First-principles data

optB86b-vdW on r2SCAN geometries gives La dissolved in MoC [No. 187] (chemical potentials bounded by the elemental phases or spontaneous vacancy formation, competing compounds not considered) (remark: the same calculation in r2SCAN missed its lab check; this route is in doubt) an equilibrium activation energy of diffusion by Mo vacancies, from its most stable site (Mo-rich) of 7.74 eV and an equilibrium activation energy of diffusion by Mo vacancies, from its most stable site (C-rich) of 7.29 eV.